Within r2SCAN+rVV10, silver at an interstitial site in Mg3CdTe4 (P-43m) (ordered phase of the alloy) is found to have a Q_Bader(Ag), q = +1 of 0.00 e.